{"formula": "zincblende Si0.5Ge0.5", "case": "(V_{Si}–P_{Ge}) defect complex, an ordered alloy, charge -2, spin 1/2, about Cs symmetry, nucleus: Ge with 3 Si at 2.42 to 2.47 Å, with the most spin, mean of 2 alike", "xc": "DD-PBE0 on HSE06 geometries", "remark": "the isotropic part lacks core polarization", "isotropic ⁷³Ge hyperfine coupling a [MHz]": -187, "axial ⁷³Ge hyperfine coupling b (A∥ = a + 2b) [MHz]": -6.99}
{"formula": "diamond-cubic Ge", "sg": "Fd-3m", "case": "N on Ge's site, at the measured lattice, charge 0, spin 1/2, about C3v symmetry, nucleus: Ge with 1 N at 2.12 Å and 3 Ge at 2.49 to 2.50 Å, with the most spin, mean of 3 alike", "xc": "DD-PBE0 on HSE06 geometries", "remark": "probably depends on the cell's size; sensitive to the k-mesh; the isotropic part lacks core polarization", "isotropic ⁷³Ge hyperfine coupling a [MHz]": -51.7, "axial ⁷³Ge hyperfine coupling b (A∥ = a + 2b) [MHz]": -2.59}